Task: estimate the SevenNet-0 (machine-learned potential) result for HgZnSTe (P3m1) (remark: doubtful: the cell and its end members may not have kept one structure).
Answer: enthalpy of mixing ΔH_mix from the P3m1 end members Zn2STe and Hg2STe -1.622 meV/atom